Simulation summary

BrCl3H8La4 (space group No. 6); HSE06+D3; average distance from Br to its 7 nearest neighbors 3.110 Å; average distance from Cl to its 7 nearest neighbors 2.977 Å